DFT results

With LAK on r2SCAN geometries, we obtain for an O atom (bonded to 2 In and 1 Ga; 2.93 Å from the defect) at an O vacancy (charge 0; the missing O was bonded to 2 Ga and 1 Zn; nearest metals Zn at 1.4 Å, Ga at 1.7 Å, Ga at 2.8 Å, Ga at 3.6 Å and In at 3.7 Å) in underdense amorphous InGaZnO4 of density 5.24 g/cm³ (remark: such values missed their lab check; a learned potential made the glass; the sign means little, as η is near 1) a C_Q(¹⁷O) of -2.93 MHz.